Computed values

Cu2FeSnS4 in Fmm2, Bi substituting for Sn, 1 in 4 by SevenNet-0 (machine-learned potential) => substitution energy 0.59 eV
Zn4S3Se in Amm2, Cl substituting for Se, 1 in 4 by PBE => substitution energy 1.19 eV
Si5C2Ge3 in C2, phosphorus on the germanium site (site 1 of 2), 1 in 9 by LAK (remark: doubtful: it includes the strain energy of another functional's geometry) => substitution energy 0.97 eV
HfNi5 in F-43m, platinum on the nickel site (6-fold site), 1 in 20 by PBE => substitution energy -0.35 eV
AgSe in F-43m, cadmium on the silver site, 1 in 16 by r2SCAN+D3(BJ) => substitution energy -1.50 eV
Co3NiSi8 in Cmmm, ruthenium on the cobalt site (site 2 of 2), 1 in 6 by PBEsol => substitution energy 1.02 eV
BaMn2Sb2 in I4/mmm, lanthanum on the barium site, 1 in 5 by PBEsol => substitution energy 0.49 eV
NbW2MoSe8 in Pmm2, sulfur on the selenium site (site 1 of 4), 1 in 16 by rev-vdW-DF2 (remark: doubtful: it includes the strain energy of another functional's geometry) => substitution energy -0.71 eV
Ti3HfCN3 in P4/mmm, F substituting for N (next to 6 Ti), 1 in 12 by LDA (remark: doubtful: it includes the strain energy of another functional's geometry) => substitution energy -0.98 eV
alpha-CaH2, copper on the calcium site, 1 in 8 by r2SCAN => substitution energy 3.39 eV
HfZr2Se6 in P-1, bismuth on the hafnium site, 1 in 4 by LDA (remark: doubtful: it includes the strain energy of another functional's geometry) => substitution energy 3.59 eV
Ti4Pt4Ge3Si in Amm2, Sc substituting for Ti (site 2 of 3), 1 in 8 by optB88-vdW (remark: doubtful: it includes the strain energy of another functional's geometry) => substitution energy -0.16 eV
LiPd2Sn in Fm-3m, iron on the palladium site, 1 in 16 by PBE => substitution energy 1.60 eV
Pd in Fm-3m, Au substituting for Pd, 1 in 27 by PET-OMat-S (machine-learned potential) => substitution energy -0.13 eV
K2TaNbO6 in C2, chlorine on the oxygen site (site 1 of 5), 1 in 18 by MACE-MPA-0 (machine-learned potential) (remark: doubtful: the cells may differ in a second way, such as a distortion that only some of them made, so their differences needn't come from the stated change) => substitution energy 2.31 eV
Y2GaAlO6 in R3, In substituting for Y (site 1 of 2), 1 in 8 by PBE (remark: doubtful: it includes the strain energy of another functional's geometry) => substitution energy 4.95 eV
AlBN2 in R3m, silicon on the nitrogen site (site 4 of 4), 1 in 16 by PBE => substitution energy 5.60 eV
Al2NP in C222, Se substituting for P, under +0.8% of biaxial strain in the (110) plane (on the ordered crystal's own axes), 1 in 8 by r2SCAN => substitution energy -0.40 eV
GaAl3N4 in P3m1, silicon on the gallium site, 1 in 4 by PET-OMat-S (machine-learned potential) => substitution energy -0.79 eV
Cs4Cl3Br in Pmmm, Te substituting for Br, 1 in 4 by MACE-MPA-0+D3(BJ) (machine-learned potential) => substitution energy 3.49 eV
La3GaBr3 in Pm-3m, Cl substituting for Br, 1 in 12 by LDA (remark: doubtful: it includes the strain energy of another functional's geometry) => substitution energy -0.29 eV
WMoO6 in P4mm, fluorine on the oxygen site (next to 1 W), 1 in 24 by PBEsol => substitution energy -1.26 eV
In2Al2AsSb3 in R3m, cadmium on the indium site (site 1 of 2), 1 in 8 by PET-OMAD-S (machine-learned potential) => substitution energy 0.38 eV
Pb2SnSe2Te in C2/m, gallium on the tin site, 1 in 5 by r2SCAN => substitution energy 0.23 eV